Relaxed structures from a DFT study of atomic H adsorbed on Rh(211) precovered with 1.7 hfac per nm²

They can include metastable forms and reference structures, such as a clean host or a free molecule. Learned potentials proposed many of the starting structures, and made any amorphous part.

A slab (C15F18H4O6Rh120), relaxed in rev-vdW-DF2 with the first 60 atoms held:
163
Lattice="13.4753 0 0 -2.6951 13.2031 0 0 0 27.5" pbc="T T F"
Rh 6.738 0 6
Rh -0.27 1.32 6
Rh 6.199 2.641 6
Rh -0.808 3.961 6
Rh 5.66 5.281 6
Rh -1.347 6.601 6
Rh 5.121 7.922 6
Rh -1.887 9.242 6
Rh 4.582 10.562 6
Rh -2.426 11.883 6
Rh 2.156 0.44 6.778
Rh 8.624 1.76 6.778
Rh 1.617 3.081 6.778
Rh 8.085 4.401 6.778
Rh 1.078 5.721 6.778
Rh 7.546 7.042 6.778
Rh 0.539 8.362 6.778
Rh 7.007 9.682 6.778
Rh 0 11.002 6.778
Rh 6.468 12.323 6.778
Rh 11.05 0.88 7.556
Rh 4.043 2.2 7.556
Rh 10.511 3.521 7.556
Rh 3.504 4.841 7.556
Rh 9.972 6.161 7.556
Rh 2.965 7.482 7.556
Rh 9.433 8.802 7.556
Rh 2.426 10.122 7.556
Rh 8.894 11.443 7.556
Rh 1.887 12.763 7.556
Rh 0 0 8.334
Rh 6.468 1.32 8.334
Rh -0.539 2.641 8.334
Rh 5.929 3.961 8.334
Rh -1.078 5.281 8.334
Rh 5.39 6.601 8.334
Rh -1.617 7.922 8.334
Rh 4.851 9.242 8.334
Rh -2.156 10.562 8.334
Rh 4.312 11.883 8.334
Rh 8.894 0.44 9.112
Rh 1.887 1.76 9.112
Rh 8.355 3.081 9.112
Rh 1.347 4.401 9.112
Rh 7.816 5.721 9.112
Rh 0.808 7.042 9.112
Rh 7.277 8.362 9.112
Rh 0.27 9.682 9.112
Rh 6.738 11.002 9.112
Rh -0.269 12.323 9.112
Rh 4.312 0.88 9.89
Rh 10.78 2.2 9.89
Rh 3.773 3.521 9.89
Rh 10.241 4.841 9.89
Rh 3.234 6.161 9.89
Rh 9.702 7.482 9.89
Rh 2.695 8.802 9.89
Rh 9.163 10.122 9.89
Rh 2.156 11.443 9.89
Rh 8.624 12.763 9.89
Rh 13.185 1.309 10.648
Rh 12.651 3.957 10.647
Rh 5.639 5.284 10.645
Rh 12.11 6.598 10.647
Rh 6.182 2.634 10.651
Rh 5.098 7.929 10.666
Rh 11.566 9.24 10.652
Rh 4.568 10.553 10.661
Rh 11.034 11.879 10.651
Rh 4.016 13.197 10.655
Rh 2.126 0.436 11.42
Rh 8.601 1.75 11.392
Rh 1.586 3.06 11.419
Rh 8.056 4.397 11.394
Rh 1.061 5.713 11.389
Rh 7.511 7.052 11.431
Rh 0.512 8.358 11.393
Rh 6.976 9.675 11.407
Rh -0.026 11.003 11.398
Rh 6.436 12.32 11.396
Rh 11.05 0.897 12.21
Rh 4.035 2.19 12.194
Rh 10.509 3.528 12.176
Rh 3.505 4.827 12.194
Rh 9.977 6.151 12.198
Rh 2.976 7.479 12.182
Rh 9.441 8.782 12.21
Rh 2.438 10.134 12.171
Rh 8.877 11.444 12.187
Rh 1.888 12.774 12.225
Rh -0.001 0.006 13.009
Rh 6.478 1.323 13.029
Rh 12.932 2.643 13.007
Rh 5.929 3.952 13.013
Rh -1.073 5.276 13.005
Rh 5.381 6.596 13.014
Rh -1.599 7.913 13.012
Rh 4.314 11.903 12.988
Rh 11.301 10.563 13.055
Rh 4.86 9.246 13.256
Rh 8.91 0.453 13.701
Rh 8.317 3.063 13.683
Rh 1.335 4.417 13.683
Rh 7.778 5.694 13.682
Rh 0.782 7.029 13.692
Rh 7.303 8.289 13.717
Rh 0.235 9.666 13.692
Rh 6.703 11.048 13.745
Rh -0.263 12.287 13.686
Rh 1.861 1.764 13.764
Rh 3.764 3.549 14.446
Rh 3.173 6.16 14.415
Rh 2.586 8.792 14.432
Rh 8.616 12.774 14.434
Rh 4.278 0.882 14.51
Rh 10.745 2.205 14.481
Rh 10.188 4.801 14.46
Rh 9.75 7.445 14.454
Rh 9.09 10.095 14.493
Rh 2.113 11.407 14.456
H 10.77 10.624 14.685
C 5.068 9.381 15.445
O 7.435 9.314 15.617
C 6.345 10.184 15.611
H 5.296 8.34 15.717
O 1.364 1.439 15.823
C 3.716 9.742 15.972
O 3.304 11.018 16.001
O 11.165 2.9 16.317
C 10.974 4.217 16.334
C 4.328 1.944 16.449
O 3.796 3.153 16.402
C 2.118 0.683 16.485
C 3.558 0.711 16.547
F 6.537 2.855 16.534
F -0.129 4.418 16.48
C 9.595 4.697 16.549
O 9.552 7.127 16.489
F -1.266 6.279 16.604
F 5.628 12.184 16.748
H 8.913 3.884 16.819
C 6.483 11.152 16.799
C 12.189 4.965 16.912
F 6.744 6.044 16.895
C 9.118 6.005 16.883
F 7.748 11.685 16.86
F 6.322 0.731 17.021
C 5.718 1.934 17.104
F -2.588 12.733 17.098
H 1.334 13.089 17.09
F 3.642 7.682 17.238
C 3.24 8.984 17.235
F -0.717 11.603 17.183
F 1.885 8.993 17.318
C -1.278 12.825 17.372
C 7.824 6.083 17.733
F 6.294 10.5 17.967
F 12.171 4.865 18.264
F 5.61 2.251 18.416
F 7.768 7.225 18.427
F 3.711 9.552 18.361
F 7.713 5.048 18.589
F -1.134 13.147 18.677

A slab (C15F18H4O6Rh120), relaxed in rev-vdW-DF2 with the first 60 atoms held:
163
Lattice="13.4753 0 0 -2.6951 13.2031 0 0 0 27.5" pbc="T T F"
Rh 6.738 0 6
Rh -0.27 1.32 6
Rh 6.199 2.641 6
Rh -0.808 3.961 6
Rh 5.66 5.281 6
Rh -1.347 6.601 6
Rh 5.121 7.922 6
Rh -1.887 9.242 6
Rh 4.582 10.562 6
Rh -2.426 11.883 6
Rh 2.156 0.44 6.778
Rh 8.624 1.76 6.778
Rh 1.617 3.081 6.778
Rh 8.085 4.401 6.778
Rh 1.078 5.721 6.778
Rh 7.546 7.042 6.778
Rh 0.539 8.362 6.778
Rh 7.007 9.682 6.778
Rh 0 11.002 6.778
Rh 6.468 12.323 6.778
Rh 11.05 0.88 7.556
Rh 4.043 2.2 7.556
Rh 10.511 3.521 7.556
Rh 3.504 4.841 7.556
Rh 9.972 6.161 7.556
Rh 2.965 7.482 7.556
Rh 9.433 8.802 7.556
Rh 2.426 10.122 7.556
Rh 8.894 11.443 7.556
Rh 1.887 12.763 7.556
Rh 0 0 8.334
Rh 6.468 1.32 8.334
Rh -0.539 2.641 8.334
Rh 5.929 3.961 8.334
Rh -1.078 5.281 8.334
Rh 5.39 6.601 8.334
Rh -1.617 7.922 8.334
Rh 4.851 9.242 8.334
Rh -2.156 10.562 8.334
Rh 4.312 11.883 8.334
Rh 8.894 0.44 9.112
Rh 1.887 1.76 9.112
Rh 8.355 3.081 9.112
Rh 1.347 4.401 9.112
Rh 7.816 5.721 9.112
Rh 0.808 7.042 9.112
Rh 7.277 8.362 9.112
Rh 0.27 9.682 9.112
Rh 6.738 11.002 9.112
Rh -0.269 12.323 9.112
Rh 4.312 0.88 9.89
Rh 10.78 2.2 9.89
Rh 3.773 3.521 9.89
Rh 10.241 4.841 9.89
Rh 3.234 6.161 9.89
Rh 9.702 7.482 9.89
Rh 2.695 8.802 9.89
Rh 9.163 10.122 9.89
Rh 2.156 11.443 9.89
Rh 8.624 12.763 9.89
Rh 12.649 3.957 10.646
Rh 5.634 5.275 10.646
Rh 5.1 7.922 10.646
Rh 11.031 11.881 10.647
Rh 13.187 1.312 10.655
Rh 6.179 2.632 10.652
Rh 12.109 6.599 10.652
Rh 11.563 9.239 10.653
Rh 4.562 10.563 10.654
Rh 4.014 13.198 10.663
Rh 2.132 0.441 11.424
Rh 8.601 1.755 11.393
Rh 1.591 3.071 11.417
Rh 8.056 4.396 11.4
Rh 1.064 5.714 11.387
Rh 7.517 7.034 11.402
Rh 0.514 8.36 11.395
Rh 6.991 9.677 11.39
Rh -0.027 10.999 11.402
Rh 6.442 12.325 11.401
Rh 11.055 0.905 12.212
Rh 4.041 2.186 12.196
Rh 10.511 3.528 12.18
Rh 3.511 4.844 12.219
Rh 9.976 6.156 12.207
Rh 2.966 7.483 12.177
Rh 9.437 8.773 12.215
Rh 2.43 10.126 12.218
Rh 8.896 11.442 12.193
Rh 1.89 12.748 12.25
Rh 0.004 0.003 13.018
Rh 6.473 1.316 13.027
Rh 12.931 2.651 13.005
Rh 5.939 3.961 13.013
Rh -1.063 5.28 13.011
Rh 5.382 6.607 13.004
Rh -1.608 7.913 13.028
Rh 4.868 9.254 13.007
Rh 11.308 10.554 13.019
Rh 4.326 11.888 13.034
Rh 8.9 0.452 13.703
Rh 1.86 1.775 13.749
Rh 8.322 3.062 13.683
Rh 1.361 4.428 13.689
Rh 7.774 5.731 13.689
Rh 0.778 7.029 13.679
Rh 7.259 8.365 13.693
Rh 0.226 9.676 13.691
Rh 6.722 11.001 13.693
Rh -0.301 12.283 13.687
Rh 3.783 3.523 14.443
Rh 9.106 10.122 14.442
Rh 8.584 12.74 14.445
Rh 4.247 0.861 14.517
Rh 10.745 2.2 14.487
Rh 10.185 4.815 14.458
Rh 3.194 6.173 14.466
Rh 9.675 7.482 14.463
Rh 2.661 8.775 14.463
Rh 2.111 11.411 14.477
H 9.34 11.528 15.473
O 1.347 1.612 15.802
O 11.162 2.919 16.318
C 10.963 4.233 16.334
O 3.694 6.838 16.289
C 3.499 8.15 16.314
C 4.397 1.888 16.441
O 4.004 3.148 16.389
F 5.871 8.419 16.41
C 3.484 0.75 16.542
F -0.144 4.476 16.496
C 9.579 4.716 16.517
O 9.46 7.142 16.509
C 2.123 8.65 16.51
C 2.049 0.904 16.557
F 6.684 2.565 16.575
F 12.158 6.314 16.642
F 4.671 10.234 16.64
O 1.971 11.061 16.554
H 8.9 3.9 16.791
H 1.441 7.843 16.808
C 12.162 4.99 16.93
C 4.707 8.905 16.893
F 6.254 0.463 17.012
C 9.131 6.014 16.956
C 5.771 1.722 17.114
C 1.778 9.938 17.072
H 1.171 13.095 17.103
F -1.343 11.952 17.237
F 6.851 5.624 17.451
C 1.263 0.062 17.591
F -0.028 0.4 17.628
C 8.017 6.012 18.032
F 4.731 8.75 18.239
F 12.142 4.873 18.28
F -0.21 9.415 18.25
F 5.677 2.018 18.432
C 1.04 9.91 18.43
F 7.844 7.224 18.569
F 1.784 0.197 18.828
F 8.298 5.135 19.021
F 0.947 11.131 18.973
F 1.684 9.101 19.298

A slab (C15F18H4O6Rh120), relaxed in rev-vdW-DF2 with the first 60 atoms held:
163
Lattice="13.4753 0 0 -2.6951 13.2031 0 0 0 27.5" pbc="T T F"
Rh 6.738 0 6
Rh -0.27 1.32 6
Rh 6.199 2.641 6
Rh -0.808 3.961 6
Rh 5.66 5.281 6
Rh -1.347 6.601 6
Rh 5.121 7.922 6
Rh -1.887 9.242 6
Rh 4.582 10.562 6
Rh -2.426 11.883 6
Rh 2.156 0.44 6.778
Rh 8.624 1.76 6.778
Rh 1.617 3.081 6.778
Rh 8.085 4.401 6.778
Rh 1.078 5.721 6.778
Rh 7.546 7.042 6.778
Rh 0.539 8.362 6.778
Rh 7.007 9.682 6.778
Rh 0 11.002 6.778
Rh 6.468 12.323 6.778
Rh 11.05 0.88 7.556
Rh 4.043 2.2 7.556
Rh 10.511 3.521 7.556
Rh 3.504 4.841 7.556
Rh 9.972 6.161 7.556
Rh 2.965 7.482 7.556
Rh 9.433 8.802 7.556
Rh 2.426 10.122 7.556
Rh 8.894 11.443 7.556
Rh 1.887 12.763 7.556
Rh 0 0 8.334
Rh 6.468 1.32 8.334
Rh -0.539 2.641 8.334
Rh 5.929 3.961 8.334
Rh -1.078 5.281 8.334
Rh 5.39 6.601 8.334
Rh -1.617 7.922 8.334
Rh 4.851 9.242 8.334
Rh -2.156 10.562 8.334
Rh 4.312 11.883 8.334
Rh 8.894 0.44 9.112
Rh 1.887 1.76 9.112
Rh 8.355 3.081 9.112
Rh 1.347 4.401 9.112
Rh 7.816 5.721 9.112
Rh 0.808 7.042 9.112
Rh 7.277 8.362 9.112
Rh 0.27 9.682 9.112
Rh 6.738 11.002 9.112
Rh -0.269 12.323 9.112
Rh 4.312 0.88 9.89
Rh 10.78 2.2 9.89
Rh 3.773 3.521 9.89
Rh 10.241 4.841 9.89
Rh 3.234 6.161 9.89
Rh 9.702 7.482 9.89
Rh 2.695 8.802 9.89
Rh 9.163 10.122 9.89
Rh 2.156 11.443 9.89
Rh 8.624 12.763 9.89
Rh 6.717 0.001 10.645
Rh 12.649 3.96 10.645
Rh 11.571 9.239 10.645
Rh 4.556 10.556 10.647
Rh 13.18 1.317 10.652
Rh 6.179 2.643 10.655
Rh 5.633 5.276 10.663
Rh 12.11 6.595 10.65
Rh 5.101 7.912 10.652
Rh 11.032 11.88 10.651
Rh 2.131 0.438 11.394
Rh 8.606 1.757 11.388
Rh 1.59 3.077 11.4
Rh 8.058 4.401 11.406
Rh 1.055 5.723 11.423
Rh 7.522 7.036 11.394
Rh 0.513 8.353 11.414
Rh 6.978 9.676 11.4
Rh -0.013 10.996 11.387
Rh 6.438 12.313 11.4
Rh 11.052 0.847 12.212
Rh 4.046 2.204 12.221
Rh 10.513 3.521 12.182
Rh 9.973 6.186 12.211
Rh 2.962 7.465 12.196
Rh 9.434 8.81 12.177
Rh 2.432 10.124 12.22
Rh 8.898 11.435 12.204
Rh 1.889 12.765 12.178
Rh 3.507 4.823 12.252
Rh 6.483 1.319 12.997
Rh 12.92 2.634 13.021
Rh -1.076 5.282 13.022
Rh 5.392 6.608 13.022
Rh 11.855 7.932 13.003
Rh 4.861 9.244 13.015
Rh -2.141 10.562 13.01
Rh 4.306 11.889 13.006
Rh -2.687 13.194 13.027
Rh 5.915 3.962 13.062
Rh 8.881 0.444 13.691
Rh 1.836 1.751 13.689
Rh 8.365 3.06 13.725
Rh 1.308 4.361 13.686
Rh 7.836 5.759 13.738
Rh 0.78 7.057 13.744
Rh 7.247 8.348 13.683
Rh 0.282 9.709 13.688
Rh 6.698 11.012 13.689
Rh -0.301 12.31 13.678
Rh 10.733 2.203 14.416
H 7.054 4.199 14.435
Rh 10.237 4.818 14.423
Rh 2.705 8.804 14.444
Rh 4.274 0.852 14.467
Rh 3.701 3.483 14.484
Rh 3.164 6.141 14.518
Rh 9.676 7.487 14.489
Rh 9.11 10.1 14.458
Rh 2.114 11.454 14.466
Rh 8.598 12.764 14.463
O 0.265 6.904 15.802
C 5.103 0.218 16.322
O 10.098 8.209 16.317
C 9.891 9.523 16.333
O 2.602 12.109 16.294
F 7.474 0.5 16.409
C 3.295 7.167 16.447
O 2.893 8.425 16.393
C 3.727 0.722 16.512
C 2.393 6.021 16.546
C 0.958 6.149 16.523
F -1.217 9.777 16.499
C 8.505 9.998 16.517
O 8.375 12.424 16.509
O 3.57 3.132 16.56
F 5.578 7.859 16.581
F 11.076 11.609 16.642
F 6.264 2.302 16.682
H 7.829 9.179 16.79
H 0.347 13.119 16.805
C 6.31 0.969 16.908
C 11.085 10.285 16.93
F 5.161 5.754 17.021
C 8.048 11.293 16.953
C 3.385 2.009 17.078
F 0.348 3.928 17.097
H 2.778 5.16 17.099
C 4.67 7.011 17.121
F 12.319 5.481 17.424
F 5.764 10.905 17.429
C 0.156 5.224 17.473
C 6.925 11.289 18.02
F 6.344 0.787 18.251
F 1.421 1.462 18.289
F 11.062 10.168 18.282
C 2.665 1.979 18.447
F 4.574 7.307 18.439
F 6.75 12.499 18.56
F 0.575 5.354 18.748
F 2.559 3.203 18.982
F 7.196 10.408 19.008
F 3.334 1.189 19.312

A slab (C15F18H3O6Rh120), relaxed in rev-vdW-DF2 with the first 60 atoms held:
162
Lattice="13.4753 0 0 -2.6951 13.2031 0 0 0 27.5" pbc="T T F"
Rh 6.738 0 6
Rh -0.27 1.32 6
Rh 6.199 2.641 6
Rh -0.808 3.961 6
Rh 5.66 5.281 6
Rh -1.347 6.601 6
Rh 5.121 7.922 6
Rh -1.887 9.242 6
Rh 4.582 10.562 6
Rh -2.426 11.883 6
Rh 2.156 0.44 6.778
Rh 8.624 1.76 6.778
Rh 1.617 3.081 6.778
Rh 8.085 4.401 6.778
Rh 1.078 5.721 6.778
Rh 7.546 7.042 6.778
Rh 0.539 8.362 6.778
Rh 7.007 9.682 6.778
Rh 0 11.002 6.778
Rh 6.468 12.323 6.778
Rh 11.05 0.88 7.556
Rh 4.043 2.2 7.556
Rh 10.511 3.521 7.556
Rh 3.504 4.841 7.556
Rh 9.972 6.161 7.556
Rh 2.965 7.482 7.556
Rh 9.433 8.802 7.556
Rh 2.426 10.122 7.556
Rh 8.894 11.443 7.556
Rh 1.887 12.763 7.556
Rh 0 0 8.334
Rh 6.468 1.32 8.334
Rh -0.539 2.641 8.334
Rh 5.929 3.961 8.334
Rh -1.078 5.281 8.334
Rh 5.39 6.601 8.334
Rh -1.617 7.922 8.334
Rh 4.851 9.242 8.334
Rh -2.156 10.562 8.334
Rh 4.312 11.883 8.334
Rh 8.894 0.44 9.112
Rh 1.887 1.76 9.112
Rh 8.355 3.081 9.112
Rh 1.347 4.401 9.112
Rh 7.816 5.721 9.112
Rh 0.808 7.042 9.112
Rh 7.277 8.362 9.112
Rh 0.27 9.682 9.112
Rh 6.738 11.002 9.112
Rh -0.269 12.323 9.112
Rh 4.312 0.88 9.89
Rh 10.78 2.2 9.89
Rh 3.773 3.521 9.89
Rh 10.241 4.841 9.89
Rh 3.234 6.161 9.89
Rh 9.702 7.482 9.89
Rh 2.695 8.802 9.89
Rh 9.163 10.122 9.89
Rh 2.156 11.443 9.89
Rh 8.624 12.763 9.89
Rh 12.65 3.958 10.646
Rh 5.633 5.274 10.646
Rh 5.1 7.922 10.646
Rh 11.031 11.881 10.649
Rh 13.187 1.313 10.654
Rh 6.178 2.632 10.653
Rh 12.11 6.599 10.652
Rh 11.563 9.239 10.653
Rh 4.561 10.563 10.654
Rh 4.014 13.198 10.663
Rh 2.132 0.44 11.424
Rh 8.599 1.756 11.392
Rh 1.591 3.071 11.415
Rh 8.056 4.395 11.401
Rh 1.065 5.715 11.387
Rh 7.516 7.032 11.4
Rh 0.515 8.361 11.395
Rh 6.989 9.677 11.387
Rh -0.027 10.999 11.401
Rh 6.441 12.324 11.398
Rh 11.05 0.906 12.212
Rh 4.041 2.185 12.196
Rh 10.512 3.529 12.178
Rh 3.511 4.843 12.22
Rh 9.977 6.155 12.206
Rh 2.967 7.483 12.177
Rh 9.434 8.77 12.214
Rh 2.429 10.126 12.218
Rh 8.894 11.441 12.183
Rh 1.89 12.747 12.251
Rh 0 0 13.022
Rh 6.477 1.314 13.032
Rh 12.932 2.65 13.005
Rh 5.94 3.961 13.015
Rh -1.062 5.28 13.011
Rh 5.385 6.609 13.005
Rh -1.607 7.914 13.028
Rh 4.867 9.253 13.006
Rh 11.303 10.556 13.024
Rh 4.325 11.888 13.033
Rh 8.905 0.45 13.703
Rh 1.858 1.774 13.744
Rh 8.325 3.062 13.684
Rh 1.361 4.428 13.689
Rh 7.776 5.732 13.689
Rh 0.778 7.03 13.679
Rh 7.263 8.367 13.691
Rh 0.223 9.676 13.691
Rh 6.727 11.003 13.688
Rh -0.303 12.282 13.687
Rh 3.781 3.521 14.444
Rh 9.105 10.129 14.419
Rh 8.586 12.732 14.422
Rh 4.246 0.86 14.517
Rh 10.748 2.199 14.489
Rh 10.186 4.815 14.458
Rh 3.194 6.173 14.466
Rh 9.675 7.485 14.464
Rh 2.66 8.775 14.464
Rh 2.111 11.409 14.478
O 1.344 1.62 15.801
O 11.156 2.919 16.322
C 10.956 4.233 16.336
O 3.699 6.838 16.287
C 3.504 8.15 16.313
C 4.382 1.884 16.445
O 3.985 3.142 16.391
F 5.875 8.42 16.408
C 3.474 0.741 16.543
C 2.039 0.879 16.533
F -0.151 4.479 16.502
C 9.572 4.716 16.515
O 9.453 7.142 16.51
C 2.128 8.65 16.513
F 6.666 2.569 16.584
F 12.149 6.315 16.647
F 4.676 10.235 16.638
O 1.977 11.06 16.556
H 8.893 3.899 16.785
H 1.447 7.843 16.813
C 12.153 4.991 16.934
C 4.711 8.906 16.891
F 6.243 0.464 17.018
C 9.122 6.013 16.954
C 5.755 1.722 17.12
C 1.785 9.938 17.075
F -1.287 11.878 17.139
H 1.163 13.084 17.098
F 6.839 5.63 17.438
F 13.408 0.253 17.479
C -1.453 13.18 17.508
C 8.004 6.01 18.025
F 4.736 8.752 18.237
F 12.131 4.873 18.285
F -0.189 9.393 18.269
F 5.658 2.017 18.438
C 1.055 9.909 18.437
F 7.835 7.219 18.569
F 1.687 0.112 18.773
F 8.277 5.126 19.011
F 0.946 11.132 18.973
F 1.716 9.116 19.308
